{"compound": "PtCoO2", "space_group": "R-3m", "method": "WC", "average DOS within approximately ±0.2 eV of the Fermi level [states/eV per atom]": 0.190, "mean magnitude of the group velocity on the Fermi surface [10⁵ m/s]": 5.905}
{"compound": "TiWN", "space_group": "P3m1, trigonal", "method": "DFT (r2SCAN)", "average DOS within approximately ±0.2 eV of the Fermi level [states/eV per atom]": 0.415, "mean magnitude of the group velocity on the Fermi surface [10⁵ m/s]": 5.466, "G_Hill [GPa]": 139.8, "aggregate Young's modulus Y (VRH) [GPa]": 358.8, "stiffness matrix element C11 [GPa]": 487.2, "stiffness matrix element C12 [GPa]": 131.3}